First-principles data

[HSE06 ΔSCF on r2SCAN geometries] amorphous InGaZnO4 (a-InGaZnO4), O atom (of a hydroxyl; neighbours Ga at 1.95 Å (which has 4 O), Ga at 1.95 Å (5 O); H at 0.976 Å; 0.98 Å from the defect) at interstitial H (charge -1; as a hydroxyl; nearest metals Ga at 2.4 Å, Ga at 2.5 Å, Zn at 2.8 Å, Ga at 2.9 Å and Ga at 3.1 Å) (remark: a learned potential made the glass; metals trap two of the electrons, and in HSE06 such forms are almost never as stable as charge +1; without the cell's charged background, about 0.2 eV higher per unit of positive charge): core-level O 1s binding-energy shift (relative to its element's mean in the defect-free film) = 2.22 eV